Calculated properties

[rVV10] C14H10In2Cl4O4 in P-1 (remark: doubtful: it relaxed to a cell whose proportions differ from the given one's by over 8%): mean electron mass = 2.46 electron masses
[r2SCAN] Mg2AlSbN4 in Pmn21, +1.5% uniaxial strain along [001]: mean electron mass = 0.25 electron masses
[EV93] C2H2Cl4 in P21/c (remark: doubtful): mean electron mass = 4.57 electron masses
[r2SCAN] TiSeO5 in C2/c: mean electron mass = 0.76 electron masses